Calculated properties

Cr2V5Mn [I4/mmm] (fixed TiV5Cr2 cell) was studied in r²SCAN (remark: doubtful), where its total magnetic moment per atom equals 0.1 μ_B/atom.